Crystal; Space group; Theory; Result
AsN9; P2_1/c; HSE06 hybrid DFT; mean atomic volume 18.4 Å^3/atom
Zr4SiN2; Cmcm; phonons alone in r2SCAN, at 300 K; "electron MFP at 300 K (r²SCAN, incl. SOC correction if any) 3.6 nm; phonon contribution to the electrical resistivity at 300 K at the r2SCAN level, with any spin-orbit coupling (SOC) correction included 67.60 micro-ohm cm"